Computed values

Within hybrid DFT (HSE06), an Al–vacancy defect pair (Al_Hf–V_O) in baddeleyite-type HfO₂ is found to have a total magnetic moment in charge state +2 of 1 Bohr magnetons, a total magnetic moment in charge state +1 of 0 Bohr magnetons, a total magnetic moment in charge state 0 of 1 Bohr magnetons, a total magnetic moment in charge state -1 of 0 Bohr magnetons and a total magnetic moment in charge state -2 of 1 Bohr magnetons.